Simulation summary

r2SCAN ΔSCF on r2SCAN+rVV10 geometries run on hydroxylated α-Al2O3(0001) surface with 15.3 bridging OH groups per nm², Cl atom (in Cl2Hf; bonded to Hf; one of 2 alike) of the adsorbed product of the step O-H* + O-HfCl3* → (O)2HfCl2* + HCl (earlier: HfCl4 binds at O-H and loses Cl as HCl), coverage 0.73 per nm² (remark: not checked against measurements; the product may have lower forms) finished: chemical shift ΔEb of the chlorine 2p3/2 binding energy relative to chlorine bonded to hafnium in HfCl4 vapour = -3.46 eV, Cl 2p3/2 CLS in the initial-state approximation, relative to Cl bonded to Hf in isolated HfCl4 molecules = -2.66 eV, electronic relaxation part of the chlorine 2p3/2 XPS shift, referenced to Cl attached to Hf in HfCl4 vapour = -0.80 eV
r2SCAN+rVV10//rev-vdW-DF2 run on the reaction Cu(P(CH3)3)(Cp)* → Cu(cyclo[CCHCHCHCH])(P(CH3)3)* + H* on Al-terminated θ-CuAl2(001) precovered with 6.6 CH3 per nm², 1.83 nm² cell (remark: the same calculation in rev-vdW-DF2 missed its lab check on clean surfaces' barriers; the surface itself rearranges; the layer rearranges into a higher form than its reference, and a lower one may exist) finished: activation energy (Ea) relative to the adsorbed reactant state = 1.06 eV
DD-r2SCAN run on 4H-SiC (P63mc), Mg on Si's site next to a vacancy of Si, on the quasi-cubic site of Si and the quasi-cubic site of Si, net spin 0 μB at charge 0 and 1 μB at charge -1, in a metastable form at charge -1 (remark: the same atoms are lower as another defect; the spin is unsure; may be a broken-symmetry spin state; such values missed their lab check) finished: PL band width W(0 K) for electron capture by the 0 state = 0.36 eV, full width at half maximum of the emission band at 0 K for hole capture at charge -1 = 0.42 eV
HSE06 on r2SCAN geometries run on non-crystalline In-Ga oxide of metal composition In:Ga = 1:2, Ga atom (bonded to 4 O at 1.79 to 1.92 Å), defect-free, quenched sample 5 (remark: such values missed their lab check; a learned potential made the glass) finished: ⁷¹Ga quadrupolar coupling constant C_Q = 21.9 MHz